Computed values

With r²SCAN, we obtain for an O atom (bonded to 1 In, 1 Ga and 1 Zn; 3.54 Å from the defect) at interstitial H (charge +1; as a hydroxyl; nearest metals Ga at 2.5 Å, Zn at 2.5 Å, Zn at 2.7 Å, Ga at 2.8 Å and Ga at 3.0 Å) in non-crystalline InGaZnO4 (remark: not checked against measurements; a learned potential made the glass; includes a lasting rearrangement of the glass; without the cell's charged background, about 0.2 eV higher per unit of positive charge; with the core hole its sign may differ) an initial-state O 1s binding-energy shift (relative to its element's mean in the defect-free film) of 0.17 eV and an initial-state O 1s binding-energy shift (relative to the same atom without the defect) of -0.01 eV.

With RPBE on rescaled r2SCAN geometries, we obtain for a freestanding (110) thin film (t = 2.95 nm) of ruthenium aluminide (Pm-3m) (thickness: 14 atomic layers, top-side adsorbate: ordered N at 7.9 atoms/nm², temperature: 300 K, transport direction: [001]) (remark: not checked against measurements; functionals differ widely on its moments) a ballistic conductance per width (Fermi level shifted by -0.2 eV) of 43.5 G₀/nm, a ballistic conductance per width (Fermi level shifted by -0.1 eV) of 44.0 G₀/nm, a ballistic conductance per width (Fermi level shifted by +0.1 eV) of 36.7 G₀/nm and a ballistic conductance per width (Fermi level shifted by +0.2 eV) of 32.1 G₀/nm.

Calculations on gaseous TiCl4(C2H4) with PBE0-D3(BJ) yield a Ti-Cl distance (centre to ligand) of 2.167 Å, a shortest Ti-C distance (centre to ligand) of 3.926 Å, a longest Ti-C distance (centre to ligand) of 3.931 Å, an intrinsic atomic orbital charge on the central Ti of 1.18 e and a Bader charge on the central Ti of 2.07 e.

With HSE, we obtain for the germanium–zinc complex (Ge(Si)–Zn(Si)) in silicon (charge +1, spin 3/2, about C3v symmetry, nucleus: Si with 4 Si at 2.36 Å, 5.92 Å from the atom with the most spin, mean of 3 alike) (remark: the ground state is unsure; probably depends on the cell's size; sensitive to the k-mesh; the isotropic part lacks core polarization) an isotropic ²⁹Si hyperfine coupling a of -2.86 MHz and an axial ²⁹Si hyperfine coupling b (A∥ = a + 2b) of -1.68 MHz.

With r2SCAN+rVV10, we obtain for Pca2₁ HfO2 with an uncompensated oxygen-vacancy concentration of 3.12% of the O sublattice (Hf32O62 cell at zero stress, coherent polarization reversal along the Pbcm pathway, O ions moving across the cation planes) (remark: this method missed its lab check; real films switch at far lower fields) an intrinsic coercive field from the path's steepest slope (forward) of 16.1 MV/cm and an intrinsic coercive field from the path's steepest slope (backward) of 16.1 MV/cm.

With ωB97M-V//ωB97X-D3(BJ), we obtain for the gas-phase dissociative ionization e⁻ + Mg(OH)(OtBu) → Mg(OH) + OtBu⁺ (rearranged) + 2 e⁻ (remark: not checked against measurements) a thermochemical threshold energy at 0 K of 9.99 eV.

Calculations on the asymmetric 61° (-5 5 -2)/(-1 1 1) GB in θ-phase CuAl2 with GGA-PBEsol (remark: not checked against measurements; sensitive to the k-points) yield a grain boundary energy of 0.24 J/m².

With r2SCAN-D4//ωB97X-D3(BJ), we obtain for the gas-phase dissociative electron attachment e⁻ + GeH(OMe) → GeH⁻ + OCH3 (remark: not checked against measurements) a thermochemical threshold energy at 0 K of 2.27 eV.

With PW6B95-D3(BJ)//ωB97X-D3(BJ), we obtain for the gas-phase reaction MoF6 + Si(NH2)3 → MoF5 + SiF(NH2)3 (second reactant: a molecular model of a K centre, which is a threefold Si with an unpaired electron; surface modeled: silicon nitride) (remark: not checked against measurements; the pair has a much lower bound form, so the molecule may stay on the site instead) a reaction enthalpy at 298 K of -324.8 kJ/mol.

Calculations on the process AsFBr(g) + e⁻ → AsBr(g) + F⁺(g) + 2e⁻ with ωB97M-V//ωB97X-D3(BJ) (remark: not checked against measurements) yield a thermochemical threshold energy at 0 K of 21.76 eV.

Calculations on the gas-phase silylation reaction PtCl2(CO)2 + Si2H6 → Pt(SiH3)Cl(CO)2 + SiH3Cl with r2SCAN-D4//ωB97X-D3(BJ) (remark: not checked against measurements) yield a reaction enthalpy at 298 K of -97.9 kJ/mol.

Calculations on the oxidation of the Si–H bond in the SiGe cluster model Si(GeH3)(OH)2–H by HO2⁻ in water (microsolvated by 3 additional H2O, c(etchant) = 1 mol/L, oxidation in multiple steps) with ωB97M-V/C-PCM//B3LYP-D4 (remark: this method missed its lab check) yield a Gibbs energy barrier at 25 °C (largest rise from the reactants or any minimum reached first) of 59.0 kJ/mol and a log10 of the Eyring rate per bond in s⁻¹ (25 °C, 1 mol/L of etchant) of 2.5.

Calculations on a C atom (in C10H9ClHf; bonded to 2 C and Hf, and to 2 W of the surface) of reacted HfCp2Cl2 (split into C10H9ClHf (on W), H (on W) and Cl (on W)) on W(110) (clean surface) (0.88 nm⁻² coverage) with RPBE ΔSCF on r2SCAN+rVV10 geometries (remark: its lab check passed, but had no case like this; other products may be lower) yield a core-level C 1s binding energy (from the Fermi level, calibrated to one measured line) of 284.27 eV.

With DD-r2SCAN, we obtain for the germanium–vacancy complex (Ge(Ga)–v(Ga)) in gallium nitride (global-minimum configuration found for each charge state) (remark: not checked against measurements) a lowest principal value of the elastic dipole (positive if it expands the crystal) (charge 0) of -0.2 eV, a middle principal value of the elastic dipole (positive if it expands the crystal) (charge 0) of 1.1 eV and a highest principal value of the elastic dipole (positive if it expands the crystal) (charge 0) of 4.5 eV.

Calculations on RuCp(CO) adsorbed on Ru(10-11) with rev-vdW-DF2 yield a net Bader charge on the adsorbate of -0.40 e, a work function change on adsorption (one adsorbate per 0.93 nm²) of -0.90 eV and a highest harmonic wavenumber of the adsorbate of 3160 cm-1.

Calculations on wurtzite-structure AlN with 16.7% of its cation sites occupied by Lu (film orientation (0001), +2% biaxial strain, Al40Lu8N48 simulation cell, one quasi-random structure) with r2SCAN+rVV10 yield a volume per cation site of 22.98 Å³, a c/a ratio of 1.516, a mean internal parameter u of 0.3945 and a mean in-plane stress (positive if tensile) of 7.0 GPa.